Calculated properties

Calculations on MgZrF6 (P312, no. 149) with r2SCAN0 yield a magnetic moment of 0.00 μB/atom.
Calculations on Sr2CaP2 (P3m1, no. 156) with LAK yield a magnetic moment of 0.00 μB/atom.
Calculations on Pd3Pt3Sn2Si (P-62m, no. 189) (no spin) with DFT (r2SCAN) yield a density of 13.23 g/cm³, a cohesive energy of 5.10 eV/atom and a states at Fermi level of 0.182 per eV per atom.
With DFT (r2SCAN), we obtain for BaOs2O6 (Cmmm, no. 65) a largest atomic moment of 0.89 μB, a magnetisation of 0.00 T and a lead of parallel spins over the best other order of -153 meV per magnetic atom.
With DFT (r2SCAN), we obtain for stannite-type Cu2CoSnS4 a density of 4.64 g/cm³. Measurements on Cu2CoSnS4 (I-42m) find a density of 4.56 g/cm³ (tetragonal, calculated from lattice parameters, X-ray).
Calculations on ordered HfBr0.5Cl2.5 (Amm2, no. 38) with r2SCAN+rVV10 yield a magnetic moment of 0.00 μB/atom.
With DFT (r2SCAN), we obtain for LiRuGe (Pnma) a magnetic moment of 0.00 μB/atom.
With DFT (r2SCAN), we obtain for CaCu4Mn3O12 (Im-3, no. 204) a largest atomic moment of 3.14 μB, a magnetisation of 0.00 T, a size of the spin polarisation at Fermi level of 0.0 % and a lead of parallel spins over the best other order of -42 meV per magnetic atom.
With DFT-PBE, we obtain for CsBi2F7 (C2/c, no. 15) a density of 5.67 g/cm³, an energy above competing phases of 35 meV/atom and a cohesive energy of 3.88 eV/atom.
With DFT (r2SCAN), we obtain for Ti2CBi (P63/mmc, no. 194) a volume of 15.9 Å³/atom.
With HSEsol, we obtain for Ba2NBr (R-3m, no. 166) a formation energy of -1.36 eV/atom.
With hybrid DFT (HSE06), we obtain for SnGeS2 (Pmn21) a calculated band gap of 1.30 eV.